First-principles data

* second intermediate in the aqueous cleavage of the Si-Si bond of SiH3-SiH3 (a cluster model of silicon) by NH3, 3 further explicit waters, etchant at 1 mol/L, direct path with no adduct; at this point: with the bond broken and a new group on the center: B3LYP-D4/C-PCM interatomic distance r(Si-Si) for the bond to the departing group 5.807 angstrom
* third intermediate in the aqueous cleavage of the Si-Si bond of SiF3-SiH2F (a cluster model of silicon) by F⁻, 3 further explicit waters, etchant at 1 mol/L, associative path; at this point: with the bond broken and a new group on the center: B3LYP-D4/C-PCM interatomic distance r(Si-Si) for the bond to the departing group 6.070 angstrom, interatomic distance between Si and O in the new bond 1.698 angstrom, angle between the newly bound group and the leaving group at the reaction center 7 degrees